Calculated properties

Within DFT-HSE06, Li2CaCeF8 (space group I-4) is found to have a calculated band-gap energy of 4.81 eV.
Within r2SCAN+U, Be2 F8 K1 Mo1 (space group R-3, #148) is found to have an electron effective mass m* of 37.00 m₀.
Within r2SCAN + spin-orbit coupling, Cs1 I4 K1 Sr1 (space group I4mm, #107) is found to have a spin-orbit-induced spin splitting in the valence band of 4 meV and a spin-splitting energy ΔE (CB) of 0.00 meV.
As2 Cs1 Rb1 Sr2 (space group P4mm, #99) was studied in r2SCAN+rVV10, where its me* (DOS) equals 0.26 m₀, its effective density of states for electrons at T = 300 K equals 3.3e+18 cm^-3, its energy separation between the two lowest conduction bands equals 0.63 eV, its hole effective mass mp* equals 0.88 m₀, its hole DOS mass mdh equals 0.91 m₀ and its NV (300 K) equals 2.2e+19 cm^-3.